Computed values

Within LAK on r2SCAN geometries, an O atom (bonded to 2 Ga and 2 Zn; 2.48 Å from the defect) at interstitial H (charge -1; as H on metal; nearest metals In at 2.1 Å, In at 2.1 Å, Zn at 2.7 Å, Ga at 2.7 Å and In at 2.7 Å) in amorphous form of InGaZnO₄ (remark: such values missed their lab check; a learned potential made the glass; usually not the lowest form at this charge) is found to have a ¹⁷O NMR quadrupolar coupling parameter C_Q of -3.35 MHz.
Within r2SCAN meta-GGA, an O atom (bonded to 1 Ga and 2 Zn at 1.81 to 1.96 Å) in In-Ga-Zn oxide (amorphous, 1:3:6 metal atomic ratio) (defect-free, quenched sample 4) (remark: such values missed their lab check; a learned potential made the glass) is found to have a ¹⁷O NMR quadrupolar coupling parameter C_Q of 4.78 MHz and an asymmetry ηQ of the quadrupole coupling tensor of 0.62.
Within LAK on r2SCAN geometries, an O atom (bonded to 1 In and 3 Zn at 2.00 to 2.11 Å) in In-Ga-Zn oxide (amorphous, 2:1:1 metal atomic ratio) (defect-free, quenched sample 3) (remark: such values missed their lab check; a learned potential made the glass; the sign means little, as η is near 1) is found to have a ¹⁷O NMR quadrupolar coupling parameter C_Q of -2.46 MHz.
An O atom (bonded to 1 In and 3 Zn at 1.99 to 2.04 Å) in amorphous In-Ga-Zn oxide (In:Ga:Zn = 4:2:3) (defect-free, quenched sample 4) was studied in r2SCAN meta-GGA (remark: such values missed their lab check; a learned potential made the glass), where its ¹⁷O NMR quadrupolar coupling parameter C_Q equals -3.78 MHz and its asymmetry ηQ of the quadrupole coupling tensor equals 0.21.
Within HSE06 on r2SCAN geometries, an O atom (bonded to 1 In and 2 Ga; 3.44 Å from the defect) at an O vacancy holding one H (charge +1; as H on metal; the missing O was bonded to 1 In and 2 Ga; nearest metals Ga at 1.8 Å, Ga at 2.2 Å, In at 2.3 Å, In at 3.2 Å and Ga at 3.2 Å) in amorphous In-Ga oxide (In:Ga = 3:1) (remark: such values missed their lab check; a learned potential made the glass) is found to have a ¹⁷O NMR quadrupolar coupling parameter C_Q of 6.33 MHz.
An O atom (bonded to 4 In; 3.09 Å from the defect) at interstitial H (charge -1; as a hydroxyl; nearest metals In at 2.6 Å, In at 2.6 Å, Zn at 2.7 Å, In at 2.8 Å and In at 2.8 Å) in In-Ga-Zn oxide (amorphous, 4:1:1 metal atomic ratio) was studied in LAK on r2SCAN geometries (remark: such values missed their lab check; a learned potential made the glass; metals trap two of the electrons, and in HSE06 such forms are almost never as stable as charge +1), where its ¹⁷O NMR quadrupolar coupling parameter C_Q equals 2.45 MHz.
Within r2SCAN with semicore states, an O atom (bonded to 2 In, 1 Ga and 1 Zn at 1.78 to 2.31 Å) in amorphous In-Ga-Zn oxide (In:Ga:Zn = 1:1:2) (defect-free, quenched sample 6) (remark: such values missed their lab check; a learned potential made the glass) is found to have a ¹⁷O NMR quadrupolar coupling parameter C_Q of -3.39 MHz.
Within LAK on r2SCAN geometries, an O atom (bonded to 2 In and 1 Ga at 1.83 to 2.14 Å) in amorphous In-Ga-Zn oxide (In:Ga:Zn = 3:1:2) (defect-free, quenched sample 5) (remark: such values missed their lab check; a learned potential made the glass) is found to have a ¹⁷O NMR quadrupolar coupling parameter C_Q of 4.32 MHz.